{"compound": "ordered Cd₀.₆Zn₀.₄Te", "space_group": "I-4m2", "method": "DFT (PBEsol)", "bulk modulus K [GPa]": 45}
{"compound": "Sc₄Pd₂CuIn", "space_group": "R-3m", "method": "DFT (PBEsol)", "bulk modulus K [GPa]": 104}
{"compound": "InGeS₃", "space_group": "C2/m", "method": "MACE-MPA-0+D3(BJ) (machine-learned potential)", "bulk modulus K [GPa]": 34}
{"compound": "AuAsO4", "space_group": "C2/c", "method": "DFT (PBEsol)", "remark": "doubtful: it relaxed to a cell whose proportions differ from the given one's by over 8%", "bulk modulus K [GPa]": 26}
{"compound": "LaPtPdIn", "space_group": "R3m", "method": "DFT (PBEsol)", "bulk modulus K [GPa]": 91}
{"compound": "BaAuAgGe2", "space_group": "I-4m2", "method": "PET-MAD-S 1.6 (machine-learned potential)", "bulk modulus K [GPa]": 67}
{"compound": "Sc3Zn2Ga", "space_group": "P-3m1", "method": "DFT (PBEsol)", "bulk modulus K [GPa]": 85}
{"compound": "ordered SrZnGe₀.₅Sn₀.₅", "space_group": "P-6m2", "method": "MACE-MPA-0 (machine-learned potential)", "bulk modulus K [GPa]": 44}